DD-PBE0 on HSE06 geometries run on wurtzite AlN (P63mc), Hf on Al's site next to S on N's site, charge 0, spin 1, about C3v symmetry, nucleus: Al with 4 N at 1.84 to 1.91 Å, 3.2 Å from the atom with the most spin, mean of 6 alike finished: spin density integrated over the atom's Voronoi cell = 0.031 electrons
DD-r2SCAN run on Si (elemental silicon), substitutional Au paired with substitutional S, spin magnetic moments of 1 and 0 μB in charge states 0 and -1, respectively finished: mass-weighted structural difference ΔQ = (Σ m_i ΔR_i²)^½ between charge states 0 and -1 = 2.16 amu^½ Å, maximum atomic displacement between charge states 0 and -1 = 0.11 Å
ωB97X-D3(BJ) run on transition state of the gas-phase protolysis Ti(NH2)2CpCl + NH3 → Ti(NH2)3Cp + HCl, reaction path with spin multiplicity 1 finished: magnitude of the imaginary wavenumber = 116 1/cm, Hirshfeld charge of the first reactant fragment = 0.04 e
HISS run on diamond-cubic Ge (Fd-3m), Si on Ge's site next to a vacancy of Ge, net spin 0 μB at charge 0 and 1 μB at charge -1, in a metastable form at charge -1 (remark: the spin is unsure; the pair isn't bound at some charges) finished: mass-weighted structural difference ΔQ = (Σ m_i ΔR_i²)^½ between charge states 0 and -1 = 4.34 amu^½ Å, maximum atomic displacement between charge states 0 and -1 = 0.29 Å
r2SCAN+rVV10//rev-vdW-DF2 run on reaction Co(CH2CHCH2)(CO)3* + O* → Co(CH2CHCH2)(CO)2* + CO2* on the Co(0001) surface (remark: the same calculation in rev-vdW-DF2 missed its lab check; a ligand is bound by another atom than usual; its magnetic state may differ from rev-vdW-DF2's; the saddle is only one stage's, and another may be higher; DFT didn't follow the whole path) finished: activation energy E_a (reference: reactants adsorbed separately) = 1.14 eV
DFT (r2SCAN) run on Mn diffusion along the coincidence interface between Ru (0001) and the Ti-terminated (111) face of TiN, 16:13 surface unit cells, twist angle 13.9°, in-plane strain in TiN of 0.3% and 0.3% (remark: this method missed its lab check; an idealized interface) finished: relative energy of substitutional Mn, referenced to the most stable Mn state there = 0.00 eV, excess energy of the Mn_Ru–V_Ru defect complex over the most favorable Mn state there = 1.54 eV, interstitial or interstitialcy Mn defect energy, with the most stable Mn state there as zero = 3.87 eV
r2SCAN ΔSCF on r2SCAN+rVV10 geometries run on amorphous HfO2 with 6.7 F atoms/nm², F atom (bonded to Hf of the surface) of reacted ClF3 (split into ClF2 (on Hf) and F (on Hf)), at a coverage of 0.84/nm² (remark: not checked against measurements; one small patch, and a learned potential made the glass; the surface is metastable, as it has a lower form; other products may be lower) finished: F 1s CLS relative to gas-phase ClF3 (F bonded to Cl, averaged over 3 atoms) = -3.41 eV, initial-state contribution to the F 1s core-level shift relative to F bonded to Cl in gaseous ClF3, a mean over 3 such atoms = -1.86 eV, screening-induced part of the F 1s core-level shift relative to the average of 3 F atoms bonded to Cl in free ClF3 molecules = -1.55 eV
HSE06 on r2SCAN geometries run on amorphous In-Zn oxide (In:Zn = 2:1), Zn atom (bonded to 4 O; 2.26 Å from the defect) at interstitial H (charge -1; as H on metal; nearest metals Zn at 1.8 Å, In at 1.9 Å, Zn at 2.3 Å, Zn at 2.9 Å and In at 3.5 Å) (remark: such values missed their lab check; a learned potential made the glass; usually not the lowest form at this charge) finished: C_Q(⁶⁷Zn) = 26.6 MHz
r2SCAN+rVV10 run on freestanding (111) film of cubic-phase CeO2 (fluorite, space group Fm-3m) with a thickness of 5 cation layers, after in-plane lattice relaxation, areas referred to the as-cut slab, bare surfaces (remark: not checked against measurements; the k-mesh can miss a band edge) finished: mean ionization potential (IP) of the top and bottom surfaces = 6.78 eV, electron affinity averaged over both surfaces = 4.56 eV, calculated bandgap (counting any surface states) = 2.21 eV
transition-state theory on PBEsol with r2SCAN+rVV10's prefactor run on a single W adatom on Cu(100) with a quarter monolayer of C (remark: not checked against measurements; a lower site may have been missed; the adatom is metastable, as it's lower once it enters or rearranges the surface; functionals disagree on its spin; the added element's arrangement is assumed) finished: site-to-site jump frequency per path along the easiest direction at 25 °C = 320 s⁻¹, site-to-site jump frequency per path along the easiest direction at 100 °C = 32000 s⁻¹, site-to-site jump frequency per path along the easiest direction at 250 °C = 5.9e+06 s⁻¹, site-to-site jump frequency per path along the easiest direction at 400 °C = 1.1e+08 s⁻¹
r2SCAN with half a core hole run on non-crystalline Ga-Zn oxide of metal composition Ga:Zn = 1:1, O atom (neighbours Ga at 1.83 Å (which has 4 O), Ga at 1.90 Å (4 O), Zn at 1.98 Å (4 O); 3.75 Å from the defect) at an O vacancy (charge 0; the missing O was bonded to 2 Ga and 2 Zn; nearest metals Ga at 1.2 Å, Ga at 1.6 Å, Zn at 2.4 Å, Zn at 2.4 Å and Zn at 3.4 Å) (remark: such values missed their lab check; a learned potential made the glass) finished: O K-edge absorption onset shift relative to the same atom without the defect = -0.39 eV, O K-edge XAS centroid shift vs. the same atom in the defect-free structure = 0.56 eV
hybrid DFT (HSE06) run on 4H-SiC (P63mc), F on C's site next to vanadium (V, which isn't a vacancy) on Si's site, 4H polytype, charge 0, spin 1, on the hexagonal site of Si and the quasi-cubic site of C, about Cs symmetry finished: total carbon spin population = -0.03 electrons, total fluorine spin population = 0.04 electrons, total silicon spin population = 0.12 electrons, total vanadium spin population = 1.87 electrons
CCSD(T)//ωB97X-D3(BJ) run on gas-phase ion-pair formation e⁻ + FeCp(CO) → FeCp⁻ + CO⁺ + e⁻ (remark: not checked against measurements; some of this molecule's thresholds have a large triples correction) finished: reaction threshold energy from thermochemistry at 0 K = 14.99 eV
r2SCAN on r2SCAN+rVV10 geometries run on T-phase (P42/nmc) Hf0.5Zr0.5O2 (100) film with 8 layers of metal ions and vacuum on both sides, indexed with a = 3.6 Å, b = 3.6 Å, c = 5.2 Å, Hf and Zr on alternating planes, each surface with 1 × (2 F in place of one O) per 37 Å² (remark: not checked against measurements; the bare film is only metastable; it may have no barrier to the lower form; only metastable) finished: energy of the exchange reaction between the bare film and HF, evolving H2O, per O replaced by 2 F (negative if exothermic) = -3.180 eV
HSE06 ΔSCF on r2SCAN+rVV10 geometries run on SiO2(10-10) (α-quartz) hydroxylated with 7.6 vicinal silanols per nm², C atom (in C5H16NSi, which has no bond to the surface; bonded to 3 H and N; one of 2 alike) of reacted SiMe3(NMe2) (turned into C5H16NSi (with H from the slab, with no bond to the surface)), at a coverage of 0.76/nm² (remark: not checked against measurements; other products may be lower) finished: C 1s CLS (reference: C bonded to 3 H and 1 N in gaseous TMSDMA) = 1.04 eV
a mean-field microkinetic model on optB88-vdW//rev-vdW-DF2 (worse than guessing on published processes) run on MoSi2 thermal ALD using MoI4 first, SiHCl3 second and H2 third, on the Mo/Si-terminated tetragonal MoSi2(110) substrate, doses: 10 Pa for 2 s then 100 Pa for 10 s then 100 Pa for 10 s, with 5 s purges (remark: this model missed its lab check; growth from the precursor alone may be false; some by-products' volatility is assumed) finished: low-temperature edge of the ALD window for temperatures scanned from 50 to 400 °C = 150 °C, ALD process window, max. temperature (50–400 °C scanned) = 400 °C